| Crystal | Symmetry | Theory | Result |
|---|---|---|---|
| CaYPt2 | P4/mmm | r2SCAN+SOC | heat of formation -1.10 eV/atom |
| WMoCuAl9 | P312 | GGA-PBEsol | volume per atom 14.9 Å3/atom |